Calculated properties

Formula & Case & Method & Remark & Total EI cross section (70 eV) [Å²] & Total EI cross section (100 eV) [Å²] & Total EI cross section (200 eV) [Å²] & Total EI cross section (500 eV) [Å²] & Total EI cross section (1000 eV) [Å²] \\
\hline
gaseous FeCpCl(CO) & name: carbonylchloro(cyclopentadienyl)iron & binary-encounter-Bethe (BEB) theory on G0W0 levels//ωB97X-D3(BJ) & not checked against measurements; a ground state's spin is unsure & 21.2 & 21.2 & 17.6 & 10.8 & 6.67 \\